Calculated properties

At the harmonic transition-state theory on optB88-vdW//rev-vdW-DF2 level, the reaction RhCl(PF3)2* + BH2* → Rh(PF3)2* + BH2Cl* on Rh(211) (remark: the same calculation in rev-vdW-DF2 missed its lab check on barriers; the barrier may be far too high, as the path may not begin at the reactant's lowest pose; the path may not begin at the reactant's pose; no saddle, as the path falls straight to the products) shows a log10 of the backward rate constant in s⁻¹ (300 °C, per site at unit coverages) of 7.0.
At the HISS level, one Cl atom replacing one O atom in amorphous In-Ga oxide (In:Ga atomic ratio 3:1) (at an O site originally bonded to Ga at 1.89 Å, Ga at 1.98 Å, In at 2.15 Å, In at 2.45 Å) (remark: a learned potential made the glass; not checked against measurements; one site in one model; includes a lasting rearrangement of the glass) shows a Fermi level, counted upwards from the conduction band minimum, at which the ion takes two electrons and parts into a neutral O vacancy and a distant ion (charge +1) of 0.85 eV.
According to rev-vdW-DF2//r2SCAN+rVV10, the reaction AlCl3 → AlCl2* + Cl* (dissociative adsorption) on bare TiN(100) (1.16 nm² cell) (remark: not checked against measurements; its electronic state is in doubt) has an adsorption energy before reaction (negative if bound) of -2.63 eV.
According to harmonic transition-state theory on RPBE//rev-vdW-DF2, OH* dissociation to H* and O* on the Si/Ti-terminated Ti5Si3(0001) surface (remark: the program warned about an electronic state) has a log10 of the forward rate constant in s⁻¹ (200 °C) of 8.6, a log10 of the forward rate constant in s⁻¹ (300 °C) of 9.4 and a log10 of the forward rate constant in s⁻¹ (400 °C) of 9.9.
At the RPBE//rev-vdW-DF2 level, SiH3Cl adsorbed on Si-terminated TaSi2(10-12) precovered with 3.9 N(CH3)2 per nm² (1.53 nm² cell) (remark: the same calculation in rev-vdW-DF2 missed its lab check on clean surfaces; a pose with a barely broken bond is lower; an adsorbed state may be short-lived) shows an adsorption energy (negative if bound) of 0.22 eV.
According to r2SCAN ΔSCF on r2SCAN+rVV10 geometries, a Cl atom (bonded to 3 Ta of the surface) of the adsorbed product of the step WCl5 → WCl4* + Cl* on clean (110) surface of tantalum (coverage 0.81 per nm²) (remark: not checked against measurements; the product may have lower forms) has a core-level Cl 2p3/2 binding-energy shift (relative to Cl bonded to H in gaseous HCl, after adding the adsorbate-free surface's work function) of -2.69 eV, an initial-state part of the Cl 2p3/2 shift (relative to Cl bonded to H in gaseous HCl, after adding the adsorbate-free surface's work function) of 1.57 eV and a final-state (screening) part of the Cl 2p3/2 shift (relative to Cl bonded to H in gaseous HCl, after adding the adsorbate-free surface's work function) of -4.26 eV.
According to DD-PBE0 on HSE06 geometries, the Li_i–Sn_Hf pair in monoclinic HfO2 in P21/c, no. 14 (charge 0, spin 1/2, about C1 symmetry, nucleus: Li with 5 O at 1.84 to 2.22 Å, 1 Sn at 2.40 Å and 2 Hf at 2.66 to 2.82 Å, part of the defect, 2.4 Å from the atom with the most spin) (remark: this charge is never the stable one) has an isotropic ⁷Li hyperfine coupling a of 6.94 MHz, an axial ⁷Li hyperfine coupling b (A∥ = a + 2b) of 1.83 MHz, a quadrupole coupling eQVzz/h of ⁷Li of 0.18 MHz and a net spin on the atom (in its Voronoi cell) of 0.024 electrons.
According to r2SCAN+rVV10//rev-vdW-DF2, CH3/Al3Ta(110) (Al termination, N(CH3)2 precoverage 3.6 nm⁻²) (1.4 nm² cell) (remark: the same calculation in rev-vdW-DF2 missed its lab check on clean surfaces) has an adsorption energy (negative if bound) of -1.84 eV and a change in adsorption energy from the clean surface (positive if weaker) of 0.10 eV.
According to HSE06 on r2SCAN geometries, a Zn atom (bonded to 4 O; 3.74 Å from the defect) at an O vacancy holding one H (charge +1; as H on metal; the missing O was bonded to 1 In and 2 Zn; nearest metals Zn at 1.7 Å, Zn at 1.9 Å, In at 2.2 Å, Zn at 3.3 Å and Zn at 3.5 Å) in a-InZnO (In:Zn = 1:1) (remark: such values missed their lab check; a learned potential made the glass) has a quadrupole coupling C_Q of ⁶⁷Zn of 22.2 MHz.
At the rev-vdW-DF2 level, the band of the antisymmetric deformation of CH3 bonded to O (2 modes per cell) at the reacting site after the step O-H* + SiMe3(OMe) → O-SiMe2(OMe)* + CH4 on α-cristobalite SiO2(101) with a single-silanol density of 4.9 nm⁻² (1.6 nm² cell) (remark: such values missed their lab check in r2SCAN+rVV10; the product may have lower forms) shows a harmonic wavenumber (intensity-weighted mean) of 1446 cm-1.
According to ωB97M-V/SMD//B3LYP-D4, the second transition state in the aqueous oxidation of the Ge-Ge bond of GeH(GeH3)(OH)-GeH3 (a cluster model of germanium) by H2O2 with HCl (3 further explicit waters, etchant at 1 mol/L, its parts already together, multistep oxidation; at this point: H transfer) has a Ge-Ge Wiberg bond order (bond to the leaving group) of 0.96, an intrinsic atomic orbital charge on the central Ge of 0.50 e and an intrinsic atomic orbital charge on the leaving Ge of 0.29 e.
According to r2SCAN+rVV10, an isolated slab with 6 metal-atom layers built from bulk ferroelectric Pca21 Hf0.5Zr0.5O2 in the (111) orientation (polar axis c, Hf and Zr in alternate planes, with 1 × (OH⁻ added on the positive face and H⁺ added on the negative face), doped with 2 N for O and 1 O vacancy per 45 Å² cell, dopants in the outermost cation layer at the polarization's negative face) (remark: not checked against measurements; includes a lasting rearrangement of the host) has a mean number of cations bound to NH of 3, a mean bond length of NH of 2.31 Å, a mean Bader charge of NH of -1.25 e, a mean number of cations bound to N of 3, a mean bond length of N of 2.110 Å and a mean Bader charge of N of -1.67 e.
At the DFT-HSE06 level, the point defect Ag_Si in zinc-blende SiGe in F-43m, no. 216 (an ordered alloy, charge +1, spin 1, about Cs symmetry, nucleus: Si with 4 Ge at 2.38 to 2.40 Å, 6.21 Å from the atom with the most spin, mean of 2 alike) shows a net spin on the atom (in its Voronoi cell) of 0.036 electrons, a net s spin on the atom (in its PAW sphere) of 0.001 electrons, a net p spin on the atom (in its PAW sphere) of 0.010 electrons and a net d spin on the atom (in its PAW sphere) of 0.003 electrons.
At the r2SCAN on HSE06 geometries level, the O_i–Hf_La pair in hexagonal La2O3 (charge +2, spin 1/2, about C1 symmetry, nucleus: La with 8 O at 2.34 to 3.14 Å, 4.88 Å from the atom with the most spin) (remark: the isotropic part lacks core polarization) shows an isotropic ¹³⁹La hyperfine coupling a of 11.0 MHz and an axial ¹³⁹La hyperfine coupling b (A∥ = a + 2b) of 6.00 MHz.
At the LAK on r2SCAN geometries level, a Ga atom (bonded to 4 O; 3.88 Å from the defect) at an O vacancy (charge +2; the missing O was bonded to 2 Ga and 1 Zn; nearest metals Zn at 1.7 Å, Ga at 2.2 Å, Ga at 2.6 Å, Ga at 3.1 Å and Zn at 3.1 Å) in amorphous Ga-Zn oxide (Ga:Zn = 2:1) (remark: such values missed their lab check; a learned potential made the glass; includes a lasting rearrangement of the glass) shows a quadrupole coupling C_Q of ⁷¹Ga of -5.0 MHz.
According to DFT-PBEsol, a single zirconium adatom at an A-type step, with its square microfacet, on Re(0001) (remark: the same calculation in r2SCAN+rVV10 missed its lab check on metal adatoms) has an adsorption energy at the step's foot, from the free atom (negative if bound) of -8.172 eV.
At the HSE06 (relaxed in HSE06) level, interstitial O in amorphous In-Ga-Zn oxide (In:Ga:Zn = 5:1:3) (at a site where it rests at charge 0 as a peroxide ion, with O bonded to Zn at 2.03 Å, In at 2.18 Å, In at 2.65 Å, and O bonded to In at 2.10 Å, In at 2.16 Å, Fermi level at the conduction band minimum, against ½O2) (remark: a learned potential made the glass; not checked against measurements, and a related check on crystals missed; one site in one model) shows a formation energy (charge -1) of 0.58 eV and a formation energy (charge -2) of -0.40 eV.
At the RPBE//r2SCAN+rVV10 level, the removal of one surface atom as GaF3(g) on GaN(0001), with NH2 on three in four of the top Ga atoms and NH3 on the rest, after adsorbing 3.8 HF per nm² (1.05 nm² cell) (remark: not checked against measurements; an upper bound; the polar slab has an unscreened field) shows a removal energy (at the easiest site found, with any ligands taken from the surface) of 6.75 eV.
According to r2SCAN+rVV10, the reaction N-Ta(NH2)(NMe2)3* + NH3 → N-Ta(NH2)2(NMe2)2* + HNMe2 (co-reactant's ligand exchange; following N-H* + Ta(NMe2)5 → N-Ta(NMe2)4* + HNMe2 and then N-Ta(NMe2)4* + NH3 → N-Ta(NH2)(NMe2)3* + HNMe2; the grafted Ta is bonded to one NH of the surface) on (0001)-oriented beta-Si3N4 with surface concentrations of 6.0 NH2/nm2 and 6.0 NH/nm2 (1.50 nm² cell) (remark: this method missed its lab check on barriers) has an activation barrier (from the adsorbed state) of 0.83 eV, a transition-state energy (relative to the separated reactants) of 0.34 eV, a reverse barrier (from the adsorbed products) of 0.38 eV and an overall barrier (largest rise from any state to a later one, desorption included) of 0.83 eV.
According to DFT-HSE06, the Li_Ga–Fe_Ga pair in beta-Ga2O3 (in its lowest form at each charge) (remark: the supercell may bias an open shell's anisotropy; not checked against measurements) has a lowest principal value of the elastic dipole (positive if it expands the crystal) (charge -2, Fermi level at the valence band top) of 5.8 eV, a middle principal value of the elastic dipole (positive if it expands the crystal) (charge -2, Fermi level at the valence band top) of 6.1 eV and a highest principal value of the elastic dipole (positive if it expands the crystal) (charge -2, Fermi level at the valence band top) of 7.0 eV.
According to r2SCAN+rVV10, the reaction Ga(Me2amd)3* → Ga vacancy + Ga(Me2amd)3(g) (Me2amd = N,N'-dimethylacetamidinate) at a top Ga atom (originally bonded to 5 F) on non-crystalline GaF3 (1.39 nm² cell) (remark: not checked against measurements; a state may be metastable; crowded by its periodic images; one site of one small amorphous model) has a desorption energy of the etch product of 4.01 eV.
At the rev-vdW-DF2 level, an ordered monolayer of the sulfonic acid C12H26O3S (R-SO3H → RSO3* + ½ H2, R = dodecyl) on bare RuAl(110) surface (remark: this kind of calculation missed its lab check; r2SCAN+rVV10's magnetism here may be an artefact) shows a packing density with the lowest energy per molecule (out of 3.19 and 3.99) of 3.19 molecules/nm².
According to RPBE on r2SCAN geometries, interstitial Re in TaB2 in P6/mmm (remark: not checked against measurements; it pushes an atom of B off its site) has a solution energy (against bulk Re) of 7.89 eV.
At the PBEsol on HSE06 geometries level, the H_i–Mg_B pair in h-BN in P63/mmc, no. 194 (at the measured lattice, charge -1, spin 1/2, about Cs symmetry, nucleus: N with 1 H at 1.02 Å, 2 B at 1.44 Å and 1 Mg at 2.17 Å, 3.69 Å from the atom with the most spin) (remark: this charge is never the stable one) shows an isotropic ¹⁴N hyperfine coupling a of 8.32 MHz, an axial ¹⁴N hyperfine coupling b (A∥ = a + 2b) of 1.34 MHz, a quadrupole coupling eQVzz/h of ¹⁴N of -1.32 MHz and a net spin on the atom (in its Voronoi cell) of 0.026 electrons.
According to LAK on r2SCAN geometries, an O atom (bonded to 1 In and 3 Zn; 3.87 Å from the defect) at interstitial H (charge +1; as a hydroxyl; nearest metals In at 2.5 Å, Zn at 2.5 Å, Zn at 2.6 Å, Zn at 2.8 Å and Zn at 2.8 Å) in amorphous In-Zn oxide (In:Zn = 1:5) (remark: such values missed their lab check; a learned potential made the glass; includes a lasting rearrangement of the glass) has a quadrupole coupling C_Q of ¹⁷O of 3.15 MHz.
At the rev-vdW-DF2//r2SCAN+rVV10 level, the reaction B(C2H5)3(g) → B(C2H5)2* + C2H5* (dissociative adsorption; B(C2H5)2 goes to the Al adatom and C2H5 to the Al rest atom) at an adatom and the nearest rest atom (bare Al and bare Al) on bare AlN(0001) with a (2×2) Al adatom reconstruction (1.00 nm² cell) (remark: not checked against measurements) shows an adsorption energy before reaction (negative if bound) of -1.29 eV and a reaction energy (from the separated reactants to the product) of -1.01 eV.
At the HSE06 + a hydrogenic model with r2SCAN's band mass level, the point defect Br_O in MgZnO2 in Pmc21, no. 26 (an ordered alloy, on the 2a site with 2 Mg + 2 Zn neighbours at a mean 1.98 Å) (remark: the host's gap may be too narrow; this method missed its lab check) shows a transition level above valence band (+1/0) of 3.78 eV and a transition level below conduction band (+1/0) of 0.08 eV.
At the r2SCAN+rVV10 level, the reaction Si-O + H2 → Si-H + H-O of one molecule with one Si-O bond in non-crystalline La2Si2O7 (at one 1.63 Å bond picked as typical, with the attacked Si bonded to 4 O, and the leaving O to 1 Si and 2 La at angles of 103° and 134° to the bond, before the molecule comes) (remark: a learned potential made the glass) shows a Bader charge of the attacked Si of 3.21 e and a Bader charge of the leaving O of -1.54 e.
At the HSE06 ΔSCF on r2SCAN+rVV10 geometries level, a surface O atom (bonded to 2 Al; 2.8 Å below the adsorbate-free surface's top heavy atom) beside intact adsorbed RuCp2 on clean surface of Al2O3 in the amorphous phase (coverage 0.90 per nm²) (remark: its lab check passed, but had no case like this; one small patch, and a learned potential made the glass; a bond of the surface opens) shows a core-level O 1s binding energy (from the vacuum level of the adsorbate-free surface, calibrated to one measured line) of 536.05 eV and a core-level O 1s binding-energy shift (relative to the substrate's own line) of -0.77 eV.
According to HISS, an interstitial N2 molecule in 1:3:2 amorphous In-Ga-Zn oxide (ratio In:Ga:Zn) (mean over sites beside voids) (remark: a learned potential made the glass; not checked against measurements; a lower hop is often missed; one hop doesn't show how mobile it is) has a lowest single-hop barrier (charge 0, N2 moves to another place) of 1.82 eV.
At the rev-vdW-DF2 level, the dissociation of adsorbed SiCl4 into adsorbed SiCl3 and Cl on Br-covered, Si-terminated tetragonal MoSi2(112) (6.5 Br nm⁻²) (1.24 nm² cell) (remark: the layer has a lower arrangement that the search missed; the surface itself rearranges; the layer rearranges into a higher form than its reference, and a lower one may exist) shows a Si-Cl distance in the transition state (breaking bond) of 2.51 Å, a magnitude of the transition state's imaginary frequency (rigid slab) of 40 cm-1, a net Bader charge on the adsorbate in the transition state of -0.66 e and a zero-point correction to the forward barrier of -0.02 eV.
At the G0W0@ωB97X-D3(BJ)//ωB97X-D3(BJ) level, gaseous Hf(NHMe)(OMe)3 (name: trimethoxo(methylamido)hafnium) (remark: not checked against measurements) shows a binding energy of occupied level 1 (counted from the highest, with levels of like energy grouped) of 8.5 eV, a binding energy of occupied level 2 (counted from the highest, with levels of like energy grouped) of 10.0 eV, a binding energy of occupied level 3 (counted from the highest, with levels of like energy grouped) of 10.3 eV, a binding energy of occupied level 4 (counted from the highest, with levels of like energy grouped) of 10.5 eV, a binding energy of occupied level 5 (counted from the highest, with levels of like energy grouped) of 11.0 eV and a binding energy of occupied level 6 (counted from the highest, with levels of like energy grouped) of 11.7 eV.